Calculated properties

TlAu2K (space group Fm-3m) by GGA-PBE -> enthalpy of formation -0.08 eV atom⁻¹
magnesium sulfide (space group P-6m2) by r2SCAN+rVV10 -> theoretical VBM–CBM gap 3.13 eV
MnRuAs (space group P-62m) by r²SCAN -> theoretical VBM–CBM gap 0.00 eV
RhMnSi (space group Pnma) by GGA-PBE -> ρ 7.48 g/cm3, energy above the lowest-energy combination of other phases 27 meV/atom, atomization energy per atom 5.29 eV atom⁻¹, total density of states (TDOS) at EF 0.54 per eV per atom
Li5Fe3Al2O10 (space group Pm) by r2SCAN+U -> ρ 3.28 g/cm3, energy above the lowest-energy combination of other phases 34 meV/atom
Ag3Cs2F6 (space group C2/m) by r2SCAN+rVV10 -> cell volume per atom 18.1 Å³ per atom
Sr6Mn5Re6O32 (space group R-3) by r2SCAN+U -> cell volume per atom 14.2 Å³ per atom
VMn2O4 (space group C2/m) by r²SCAN -> max. atomic moment 3.90 μB, μ_0M_s 0.00 T, absolute value of the spin polarization at EF 0.0 %, energetic preference for ferromagnetism over the lowest-lying alternative ordering -91 meV per magnetic atom